Simulation summary

Within PBEsol ΔSCF on r²SCAN+rVV10 geometries, a surface Hf atom (bonded to 6 O, and to F of the adsorbate; 3.3 Å below the adsorbate-free surface's top heavy atom; one of 2 alike) beside intact adsorbed TaF5 on amorphous HfO2 with 6.7 OH groups/nm² (coverage 0.84 per nm²) (remark: its lab check passed, but had no case like this; one small patch, and a learned potential made the glass; less sure for a transition metal in a compound) is found to have a XPS chemical shift of Hf 4f7/2 from the substrate component of 0.23 eV.

The band of the Sn-H stretch of SnH3 bonded to Si (one mode per cell) at the reacting site after the step SnH4(g) → SnH3* + H* (at two bonded surface atoms (bare Si and bare Si)) on otherwise H-covered Si(110) (1.3 nm² cell) was studied in rev-vdW-DF2 (remark: the product may have lower forms), where its vibrational frequency in the harmonic approximation equals 1855 cm^-1.

Al on Si's site next to Al on Si's site in 4H-SiC (P63mc) (4H polytype, charge 0, spin 1, on the quasi-cubic site of Si and the quasi-cubic site of Si, about Cs symmetry, nucleus: Si with 4 C at 1.86 to 1.89 Å, 3.57 Å from the atom with the most spin, mean of 2 alike) was studied in DD-PBE0 on HSE06 geometries (remark: the ground state is unsure; probably depends on the cell's size), where its N↑ − N↓ in the atom's Voronoi cell equals 0.002 electrons.

Within DD-PBE0 on HSE06 geometries, a substitutional Ga impurity at the Zr site paired with a substitutional Si impurity at the Zr site in baddeleyite (ZrO2) (charge 0, spin 1/2, about C1 symmetry, nucleus: O with 1 O at 2.13 Å and 3 Zr at 2.16 to 2.22 Å, with the most spin) (remark: a lower, rearranged state exists) is found to have an isotropic hyperfine interaction with the oxygen-17 nucleus of -78.5 MHz, a ¹⁷O anisotropic hfi parameter (A∥ − a)/2 of -90.1 MHz, a ¹⁷O CQ of -8.00 MHz and a N↑ − N↓ in the atom's Voronoi cell of 0.560 electrons.

An O atom (bonded to 4 In; 3.61 Å from the defect) at an O vacancy (charge 0; the missing O was bonded to 2 In and 2 Zn; nearest metals In at 1.6 Å, In at 1.8 Å, Zn at 2.3 Å, Zn at 2.5 Å and Zn at 3.2 Å) in amorphous In-Ga-Zn oxide (In:Ga:Zn = 3:1:1) was studied in LAK on r²SCAN geometries (remark: such values missed their lab check; a learned potential made the glass; includes a lasting rearrangement of the glass), where its NQCC C_Q for ¹⁷O equals -3.10 MHz.

Within PBEsol with a finer k-mesh on r²SCAN+rVV10 geometries, a ferroelectric o-phase (Pca21) Hf0.5Zr0.5O2 (001) layer between two grounded O-terminated IrO2 (100) contacts (8 cation planes thick, ordered alloy, rutile IrO2 strained to fit the film, abrupt single-domain model, polarization counted from cubic fluorite, with 1 O added for each outermost cation at its top interface, at the bottom electrode) (remark: the same calculation in r2SCAN+rVV10 missed its lab check; carriers spilled into the film in r2SCAN+rVV10, so barriers and fields reflect a pinned band edge, not the interface; includes any change in the interface's bonding) is found to have a Φn(P away from electrode) − Φn(P toward electrode) of 1.72 eV.

The reaction O-SiHCl2* + OH → O-SiHCl(OH)* + Cl (ligand's substitution by a radical; following O-H* + SiHCl3 → O-SiHCl2* + HCl; the grafted Si is bonded to one O of the surface) on α-cristobalite SiO2(101) with 4.9 single silanols per nm² (1.63 nm² cell) was studied in ωB97M-V//r²SCAN+rVV10 (remark: not checked against measurements), where its energy change on going from the separated reactants to the separated products equals -1.15 eV, its reaction energy ΔE, separated reactants → adsorbed products (before desorption) equals -1.05 eV and its energy cost of desorbing the gaseous product from the surface equals -0.10 eV.

The band of the wag of SiH2 bonded to two O (mixed with the antisymmetric Si-O stretch of O bonded to Ga and Si; one mode per cell) at the reacting site after the step O-H* + O-SiH2(NEt2)* → (O)2SiH2* + HNEt2 (earlier: SiH2(NEt2)2 binds at O-H and loses NEt2 as HNEt2) on amorphous InGaZnO4 with 6.9 OH/nm² (1.2 nm² cell) was studied in r²SCAN+rVV10 (remark: such values missed their lab check in r2SCAN+rVV10; one small patch, and a learned potential made the glass; the product may have lower forms), where its vibrational frequency in the harmonic approximation equals 937 cm^-1.

an isolated Mo adatom on 2 ML of pseudomorphic Co on Rh(111) was studied in transition-state theory on RPBE with PBEsol's prefactor (remark: not checked against measurements; it's partly embedded in the top layer; functionals disagree on its spin; the added element's arrangement is assumed; the prefactor is assumed, and may be tenfold off), where its atomic exchange rate per path, adatom with surface atom, at 25 °C equals 21000 s⁻¹, its atomic exchange rate per path, adatom with surface atom, at 100 °C equals 990000 s⁻¹, its atomic exchange rate per path, adatom with surface atom, at 250 °C equals 7.8e+07 s⁻¹ and its atomic exchange rate per path, adatom with surface atom, at 400 °C equals 8.7e+08 s⁻¹.

Within r2SCAN, interstitial H next to interstitial H in BN (F-43m) (charge 0, C3v symmetry, local vibrational mode: the highest of 3, mainly a stretch of N-H) is found to have an E_kin(atom)/E_kin(mode) for the defect H nearest to N of 0.95, a fractional contribution to the kinetic energy of the mode from one nitrogen atom located 0.99 Å from the defect hydrogen of 0.05 and an angle relative to ⟨111⟩ at which the defect's hydrogen closest to nitrogen vibrates of 1 degrees.

Within optB88-vdW on rev-vdW-DF2 geometries, an ordered monolayer of the carboxylic acid C3H6O2 (R-COOH → RCOO* + ½ H2, R = ethyl) on clean Ir(111) single-crystal surface (3.93 molecules per nm², 1 per cell) (remark: not checked against measurements; noisy by about 0.05 eV) is found to have a bare-substrate work function of 5.77 eV.

A substitutional Re impurity at the In site in zinc-blende InP (F-43m) (net spin 2 μB at charge +2 and 1 μB at charge +1) was studied in DD-r²SCAN (remark: such values missed their lab check), where its FWHM at 0 K of the luminescence from electron capture by a centre of charge +2 equals 0.12 eV and its PL FWHM (0 K, hole capture, initial charge +1) equals 0.12 eV.

an extra Bi atom in amorphous Ta4N5 (relaxed from the largest voids, mean over sites) was studied in RPBE on r²SCAN geometries (remark: not checked against measurements; a learned potential made the glass; an estimate, as the glass settled further at some sites), where its solution energy relative to bulk Bi equals 2.46 eV.

an O vacancy near the interface of nitrided SiO2 on the polar faces of 4H-SiC (5.6 Å into the amorphous SiO2 from interface 1, the Si face, (0001), of 4H-SiC against nitrided SiO2, total charge 0, reaction: Si-Si + HF → Si-F + H-Si) was studied in r2SCAN (remark: one path at one site in one model; may include a change elsewhere in the stack; more than one step, with one saddle converged; not checked against measurements), where its apparent activation energy relative to the separated neutral site and gas-phase HF equals 1.07 eV.

Within HSE06 on r²SCAN geometries, GaSb (F-43m) (under a constant hydrostatic pressure of 8 GPa, in shear on (111) along [11-2], other stresses relaxed, stress and strain counted from the hydrostatic state) (remark: on a coarse k-mesh that may miss the band edges) is found to have an energy gap Eg at the strain of maximum r2SCAN stress of 0.00 eV.

Sr-substituted polar orthorhombic Hf0.5Zr0.5O2 with Sr on 6.25% of cation sites and 3.12% of the O sites vacant to compensate it ((001) film at +2% biaxial strain, one quasi-random Hf15Zr15Sr2O62 cell, uniform polarization reversal with oxygen crossing the cation planes, through Pbcm) was studied in r2SCAN (remark: not checked against measurements), where its barrier height for polarization switching equals 149.6 meV per formula unit, its reaction energy of polarization switching, E_final − E_initial, without dopant rearrangement equals 1.1 meV per formula unit and its Psp (half the switching charge along c) equals 67.4 μC/cm².

the homogeneous gas-phase protolytic reaction between B(CH3)3 and CH3OH producing B(CH3)2(OCH3) and CH4 was studied in ωB97X-D3(BJ), where its internuclear separation of the reacting B–C bond in the first reactant equals 1.58 angstrom, its B-C Mayer BO (reacting bond, reactant 1) equals 1.19, its Hirshfeld charge of B in the first reactant equals 0.20 e, its d(H–O) of the reacting bond in the second reactant equals 0.96 angstrom and its H–O Mayer bond order in the second reactant (reacting bond) equals 0.98.

Within HSE06, a substitutional vanadium impurity at the Al site in Ga7AlAs8 (gallium aluminum arsenide) (F-43m) (an ordered alloy) (remark: spin-orbit coupling matters here, and is left out; less sure for a partly filled d or f shell; this method missed its lab check) is found to have a (0/-1) acceptor level above the valence band of 1.33 eV and a (0/-1) acceptor level below the conduction band of 0.15 eV.

One impact of a neutral 25 eV Kr atom on bare Ru(0001) (incident along the normal, on a line that passes 0.77 Å from Ru at the top and 1.30 Å from Ru 2.0 Å below the top, slab at 0 K) was studied in r²SCAN molecular dynamics (remark: one trajectory, not a mean), where its kinetic energy Ek of Kr after scattering from the surface equals 4.98 eV, its final-to-initial energy ratio of scattered Kr equals 19.9 %, its angle of reflection θr of Kr relative to the normal equals 24 degrees and its scattering angle of reflected Kr relative to the incident direction equals 156 degrees.

A Si atom (bonded to H, and to 2 Si and 2 Ti of the surface) of intact adsorbed SiH3 on clean C54-TiSi2(001) (coverage 0.64 per nm²) was studied in r²SCAN ΔSCF on r²SCAN+rVV10 geometries (remark: its lab check passed, but had no case like this; the thin slab distorts; the surface is metastable, as it has a lower form), where its Si 2p3/2 BE (vs. EF, one-point calibration to experiment) equals 100.02 eV, its XPS chemical shift of Si 2p3/2 from the substrate component equals 1.04 eV, its initial-state contribution to the substrate-referenced silicon 2p3/2 binding-energy shift equals 0.62 eV and its final-state relaxation term in BE(Si 2p3/2) − BE(substrate Si 2p3/2) equals 0.42 eV.

Within rev-vdW-DF2//r²SCAN+rVV10, the removal of one surface atom as CF4(g) on initially bare diamond(100), with symmetric dimers (2×1), after adsorbing 11.9 HF per nm² (1.01 nm² cell) (remark: not checked against measurements; an upper bound; r2SCAN+rVV10's magnetism here may be an artefact) is found to have an energy required for removal at the least strongly held site found, any ligands being taken from the surface of 6.32 eV.

Within r2SCAN, an O atom (bonded to 3 In; 2.65 Å from the defect) at interstitial H (charge -1; as a hydroxyl; nearest metals In at 2.6 Å, In at 2.8 Å, In at 2.8 Å, In at 2.8 Å and In at 3.2 Å) in amorphous In-Zn oxide (In:Zn = 2:1) (remark: such values missed their lab check; a learned potential made the glass; it may ionize in a larger cell; metals trap two of the electrons, and in HSE06 such forms are almost never as stable as charge +1; includes a lasting rearrangement of the glass) is found to have a NQCC C_Q for ¹⁷O of 4.66 MHz and an EFG asymmetry parameter η of 0.47.

the reaction Hf(MeCp)2(NH)* → Hf(MeCp)(NH)* + (MeCp)* on Hf/N-terminated HfN(100) was studied in harmonic transition-state theory on optB88-vdW//rev-vdW-DF2 (remark: the same calculation in rev-vdW-DF2 missed its lab check on barriers; an adsorbate's ring lies on the surface, and has nearly left its metal), where its log10 of the forward rate constant in s⁻¹ at 200 °C equals 11.0, its log10 of the forward rate constant in s⁻¹ at 300 °C equals 11.4 and its log10 of the forward rate constant in s⁻¹ at 400 °C equals 11.7.

Within ωB97M(2) with measured sublimation enthalpies and rev-vdW-DF2's formation energy of the solid, the reaction 3/2 [Cu(Me-amd)]2(g) + 3 [Al(CH3)2Cl]2(g) → Cu3Al(s) + 3 Al(Me-amd)Cl2(g) + 2 Al(CH3)3(g) + 6 CH3(g) (Me-amd: N,N'-dimethylacetamidinate) (remark: the same calculation in ωB97M-V missed its lab check) is found to have an enthalpy of reaction at 298 K of 8.78 eV.